First-principles data

Formula & Symmetry & System & Theory & S (900 K, doping 1e+18 cm⁻³) [μV K⁻¹] & S (900 K, doping 1e+19 cm⁻³) [μV K⁻¹] & S (900 K, doping 1e+20 cm⁻³) [μV K⁻¹] \\
\hline
Cs$_{2}$Pb(NO$_{3}$)$_{2}$Cl$_{2}$ & I4$_{1}$/amd, #141 & holes & HSE06 + SOC & 560 & 362 & 166 \\
NaGe$_{2}$N$_{3}$ & Cmc2$_{1}$, #36 & electron carriers & HSE06 + SOC & -476 & -281 & -113 \\